{"compound": "SrBeI4", "space_group": "I41/a", "system": "(103) surface", "method": "r²SCAN", "IP [eV]": 6.37}
{"compound": "CdZnS2", "space_group": "Pna21", "system": "(120) surface", "method": "r²SCAN", "IP [eV]": 6.19}
{"compound": "La₆Gd₂O₁₁(0001) slab", "space_group": "P6₃/mmc, No. 194", "method": "r²SCAN", "IP [eV]": 3.92}
{"compound": "NaBaBO3", "space_group": "C2/m", "system": "(001) surface", "method": "r²SCAN", "IP [eV]": 3.55}
{"compound": "Ba₂Sb₂Te₅(101) slab", "space_group": "P2₁/c, No. 14", "method": "r²SCAN", "IP [eV]": 4.55}
{"compound": "LiBa₃RuIrO₉(10-10) slab", "space_group": "P6₃mc, No. 186", "method": "r²SCAN", "IP [eV]": 3.67}
{"compound": "beta-TeO₂(001) slab", "method": "r²SCAN+rVV10", "IP [eV]": 6.08}
{"compound": "GaSe", "space_group": "Pnnm", "system": "(110) surface", "observed": "GaSe (phase not stated): ionisation energy 5.4 eV", "method": "r²SCAN+rVV10", "IP [eV]": 6.10}
{"compound": "K₂Si₂B₆O(0001) slab", "space_group": "R-3m, No. 166", "method": "r²SCAN", "IP [eV]": 2.92}
{"compound": "Pb₂HfReO₆(111) slab", "space_group": "C2/m, No. 12", "method": "r²SCAN", "IP [eV]": 3.75}
{"compound": "Ba₆SrI₁₄(0001) slab", "space_group": "R-3, No. 148", "method": "r²SCAN", "IP [eV]": 6.50}
{"compound": "NaBaPoBr(102) slab", "space_group": "P4/nmm, No. 129", "method": "r²SCAN", "IP [eV]": 4.44}
{"compound": "fluorite-type SrCl₂(111) slab", "space_group": "Fm-3m, No. 225", "method": "r²SCAN", "IP [eV]": 7.57}
{"compound": "chalcopyrite ZnGeAs2", "space_group": "I-42d", "system": "(110) surface", "method": "r²SCAN+rVV10", "IP [eV]": 5.18}
{"compound": "P₂O₅(010) slab", "space_group": "Pmn2₁, No. 31", "method": "r²SCAN+rVV10", "IP [eV]": 9.81}
{"compound": "Cs₂O(111) slab", "space_group": "Fm-3m, No. 225", "method": "r²SCAN", "IP [eV]": 1.49}
{"compound": "chalcopyrite ZnSnAs₂(110) slab", "space_group": "I-42d, No. 122", "method": "r²SCAN+rVV10", "IP [eV]": 5.07}
{"compound": "Ag2HgZnBr4", "space_group": "I-42m", "system": "(110) surface", "method": "r²SCAN", "IP [eV]": 5.98}
{"compound": "Cs₄MnCl₆(11-20) slab", "space_group": "R-3c, No. 167", "method": "r²SCAN+U+rVV10", "IP [eV]": 5.11}
{"compound": "xenotime YPO4", "space_group": "I41/amd", "system": "(100) surface", "method": "r²SCAN+rVV10", "IP [eV]": 7.56}
{"compound": "AgInS2", "space_group": "Fd-3m", "system": "(100) surface", "method": "r²SCAN", "IP [eV]": 5.29}
{"compound": "wurtzite LiCl(10-10) slab", "method": "r²SCAN", "IP [eV]": 7.81}
{"compound": "FeN(100) slab", "space_group": "P4₂/mnm, No. 136", "method": "r²SCAN", "IP [eV]": 4.37}
{"compound": "Nb₂V₄O₉(10-14) slab", "space_group": "P-3c1, No. 165", "method": "r²SCAN", "IP [eV]": 3.90}